DFT results

## La2IrTe (R-3m)
r2SCAN results
width of the hyperbolic range of photon energy: 0.00 eV
chroma C*: 8
lightness L*: 68
redness a*: 4
yellowness b*: -8
least plasma energy over polarisations: 3.46 eV

## V3NbO8 (Cm)
r2SCAN+U results
density: 4.25 g/cm³
energy above competing phases: 30 meV/atom